wurtzite-phase Al0.67Sc0.33N (0001) layer between two grounded Ti-terminated TiN (111) contacts, 8 cation planes thick, ordered alloy with zigzag chains of the rarer cation, rock-salt TiN strained to fit the film, abrupt single-domain model, with Mo in place of the metal of the electrode's first plane at its top interface, polarized away from the top interface, planes counted from the interface that the polarization points away from by r²SCAN+rVV10 (remark: not checked against measurements; the electrode is strained by up to 5.6%; an electrode reconstructed) → electronic density of states D(E_F) in cation layer 1 0.044 per eV per cation, electronic density of states D(E_F) in cation layer 2 0.0061 per eV per cation, electronic density of states D(E_F) in cation layer 3 0.00063 per eV per cation, electronic density of states D(E_F) in cation layer 4 0.00011 per eV per cation, electronic density of states D(E_F) in cation layer 5 0.00023 per eV per cation, electronic density of states D(E_F) in cation layer 6 0.0011 per eV per cation